DFT results

rev-vdW-DF2//r²SCAN+rVV10 run on Mo(110) with 0.9 Cl per nm² on its terrace, etch step *MoOCl2 + *Cl → MoOCl3(g) (the Mo is an adatom, and takes Cl from the terrace), 1.12 nm² cell (remark: not checked against measurements; a structure isn't fully relaxed) finished: reaction energy with the product kept adsorbed in its lowest-energy geometry found = 0.55 eV
r²SCAN+rVV10//rev-vdW-DF2 run on the reaction Ru(EtCp)(dmpd)* + H* → Ru(dmpd)* + EtCpH* on Ru(0001), EtCpH: 1-ethylcyclopentadiene, dmpd: 2,4-dimethylpentadienyl (remark: this method puts whole depositions too far uphill; an adsorbed state has a lower form, perhaps behind a barrier) finished: reaction energy with each species adsorbed separately = -1.93 eV